- MgLa2GeO6 (R-3, No. 148), Ge-site Nb (NbGe), 1 in 4: DFT-PBEsol total spin moment ms of the cell 1 μ_B, largest atomic spin magnetic moment 0.387 μ_B
- Gd2S3 (Pnma), As substituting for S (site 3 of 3), 1 in 24: SCAN+rVV10 total spin moment ms of the cell 113 μ_B, largest atomic spin magnetic moment 6.901 μ_B
- CsLiCdO2 (C2/m, No. 12), neutral missing Cd atom (VCd), 30-atom cell: mTASK total spin moment ms of the cell 2 μ_B, largest atomic spin magnetic moment 0.391 μ_B
- MgP4 (P-1, No. 2), P-site Pb (PbP) (4-fold site), 1 in 24: DFT-PBEsol (remark: doubtful) total spin moment ms of the cell 0.491 μ_B, largest atomic spin magnetic moment 0.077 μ_B
- cubic perovskite SrSiO3, Si-site Ni (NiSi), 1 in 8: DFT-PBEsol (remark: doubtful: the moment doesn't fit the electron count, so bands are partly filled on this k-mesh) total spin moment ms of the cell 3.335 μ_B, largest atomic spin magnetic moment 1.844 μ_B
- ordered Mg0.25Zn0.75O (P21/m, No. 11), neutral missing Zn atom (VZn) (site 1 of 3), 32-atom cell: DFT-r2SCAN total spin moment ms of the cell 2 μ_B, largest atomic spin magnetic moment 0.210 μ_B
- Ba2UCu2S5 (C2/m, No. 12), neutral U-on-Cu antisite defect (UCu), 30-atom cell: DFT-PBEsol total spin moment ms of the cell 10.99 μ_B, largest atomic spin magnetic moment 2.215 μ_B
- ordered RbMg0.5Cd0.5F3 (P4/mmm, No. 123), F-site O (OF) (next to 2 Cd), 1 in 18: DFT-PBEsol total spin moment ms of the cell 1 μ_B, largest atomic spin magnetic moment 0.777 μ_B
- Co2ZnSi (Fm-3m, No. 225), Si-site Sb (SbSi), 1 in 8: DFT-PBEsol (remark: doubtful) total spin moment ms of the cell 2.586 μ_B
- RuCo2Ni (P3m1, No. 156), neutral Ru-on-Co antisite defect (RuCo) (next to 9 Co and 3 Ni), 36-atom cell: DFT-PBEsol (remark: doubtful) total spin moment ms of the cell 25.59 μ_B
- stannite Cu2HgSnSe4, Sn-site Ta (TaSn), 1 in 4: AM05 (remark: doubtful) total spin moment ms of the cell 0.450 μ_B, largest atomic spin magnetic moment 0.172 μ_B
- Ca4NiO6 (R-3c, No. 167), O-site Se (SeO), 1 in 24: LDA+U total spin moment ms of the cell 4 μ_B, largest atomic spin magnetic moment 1.528 μ_B
- In2Ga4AsSb5 (P3m1), Sn substituting for Sb (site 3 of 5), 1 in 15: BEEF-vdW (remark: doubtful: the moment doesn't fit the electron count, so bands are partly filled on this k-mesh) total spin moment ms of the cell 0.701 μ_B, largest atomic spin magnetic moment 0.090 μ_B
- Cu2HgSiS4 (Pmn21, No. 31), Si-site Nb (NbSi), 1 in 4: DFT-PBEsol (remark: doubtful: two programs disagree under PBEsol) total spin moment ms of the cell 0.926 μ_B, largest atomic spin magnetic moment 0.380 μ_B
- Li7TaO6 (R3, No. 146), Li-site Ge (GeLi) (site 1 of 3), 1 in 14: MGGAC total spin moment ms of the cell 0.996 μ_B, largest atomic spin magnetic moment 0.680 μ_B
- Zn3MoN4 (Pmn21), Si substituting for N (site 2 of 3), 1 in 16: BLYP total spin moment ms of the cell 0.999 μ_B, largest atomic spin magnetic moment 0.353 μ_B
- BaSr2Mn2Si4O14 (C2, No. 5), neutral missing Mn atom (VMn) (4-fold site), 46-atom cell: mBEEF total spin moment ms of the cell 8.999 μ_B, largest atomic spin magnetic moment 3.706 μ_B
- cotunnite HfO2 (Pnma, No. 62), Hf-site Mn (MnHf), 1 in 8: r²SCAN-L total spin moment ms of the cell 3 μ_B, largest atomic spin magnetic moment 2.784 μ_B
- Rb2ZnAsH (P21/m, No. 11), Zn-site Ga (GaZn), 1 in 6: AM05 total spin moment ms of the cell 0.999 μ_B, largest atomic spin magnetic moment 0.175 μ_B
- wurtzite GaAs, Ga-site Ta (TaGa), 1 in 24: r²SCAN+D3(BJ)-ATM total spin moment ms of the cell 2 μ_B, largest atomic spin magnetic moment 1.049 μ_B
- ordered Ga0.75Al0.25Se0.5S0.5 (P3m1, No. 156), neutral Ga-on-Se antisite defect (GaSe) (site 1 of 2), 32-atom cell: DFT (LDA) (remark: doubtful: the moment doesn't fit the electron count, so bands are partly filled on this k-mesh) total spin moment ms of the cell 0.553 μ_B, largest atomic spin magnetic moment 0.179 μ_B
- TiCoPtAl (R3m), neutral Pt-on-Co antisite, 32-atom cell: r²SCAN+rVV10 (remark: doubtful: the moment doesn't fit the electron count, so bands are partly filled on this k-mesh) total spin moment ms of the cell 0.636 μ_B, largest atomic spin magnetic moment 1.661 μ_B
- Cd3ZnS3Te (P3m1), Mn substituting for Zn, 1 in 4: r²SCAN+rVV10 total spin moment ms of the cell 5 μ_B, largest atomic spin magnetic moment 4.426 μ_B
- LiCd2GaS4 (I-42m, No. 121), Cd-site Bi (BiCd), 1 in 8: TASK total spin moment ms of the cell 1 μ_B, largest atomic spin magnetic moment 0.389 μ_B
- Mg2CdZn3O6 (Pm, No. 6), neutral missing Mg atom (VMg) (site 1 of 2), 24-atom cell: r²SCAN+D3(BJ)-ATM total spin moment ms of the cell 2 μ_B, largest atomic spin magnetic moment 0.406 μ_B
- R-phase BiFeO3, Bi-site Ta (TaBi), 1 in 8: DFT-PBEsol (remark: doubtful) total spin moment ms of the cell 0.498 μ_B, largest atomic spin magnetic moment 3.497 μ_B
- Gd3InO6 (R-3, No. 148), In-site Pb (PbIn) (site 2 of 2), 1 in 4: DFT-PBEsol total spin moment ms of the cell 83 μ_B, largest atomic spin magnetic moment 6.843 μ_B
- Ca2Al2O5 (Ima2), Ta substituting for Ca, 1 in 8: r²SCAN+D3(BJ)-ATM total spin moment ms of the cell 1 μ_B, largest atomic spin magnetic moment 0.409 μ_B
- ordered In0.2Ga0.8P0.8Sb0.2 (Imm2, No. 44), neutral Ga-on-P antisite defect (GaP) (next to 4 Ga), 30-atom cell: DFT-r2SCAN (remark: doubtful: the moment doesn't fit the electron count, so bands are partly filled on this k-mesh) total spin moment ms of the cell 0.795 μ_B, largest atomic spin magnetic moment 0.085 μ_B
- H2MnSeO5 (C2/c), neutral Mn-on-Se antisite, 36-atom cell: TASK (remark: not the ground state) total spin moment ms of the cell 21 μ_B, largest atomic spin magnetic moment 4.556 μ_B
- Li5ReN4 (Pmmn), Mo substituting for Re, 1 in 4: DFT-r2SCAN total spin moment ms of the cell 1 μ_B, largest atomic spin magnetic moment 0.314 μ_B, median optical transition energy E_med 5.471 eV
- ScGa4Al3N8 (Cm), neutral Al vacancy (site 1 of 3), 32-atom cell: DFT (LDA) (remark: doubtful: the cell, or its vacuum, may be too small for this result) total spin moment ms of the cell 1 μ_B, largest atomic spin magnetic moment 0.502 μ_B